| Compound | Symmetry | Theory | ρλ product along the least favorable axis [×10⁻¹⁶ Ω m²] |
|---|---|---|---|
| CrMnGaC | P63mc | r2SCAN | 118 |